DFT results

| Compound | Space group | Case | Method | Remark | Maximum zone-center phonon frequency (no LO-TO splitting) [cm⁻¹] |
|---|---|---|---|---|---|
| BaRaCaWO6 | F-43m, #216 | - | PBEsol+D3(BJ) | without LO-TO splitting | 838 |
| 1T-SiTe2 | P-3m1 | - | HSE06+D3(BJ) | without LO-TO splitting | 365 |
| Pb6S5Te | C2/m, #12 | - | SevenNet-0 (machine-learned potential) | without LO-TO splitting | 199 |
| AgZnSH | R-3m, #166 | in the unit cell of NaZnSH | r²SCAN | without LO-TO splitting | 1455 |